Calculated properties

Calculations on Y2Co2Cu (Immm) (on the lattice of Y2Ir2Cu) with PET-OMat-S (machine-learned potential) (remark: without LO-TO splitting) yield a highest optical phonon frequency at Γ of 194 cm^-1.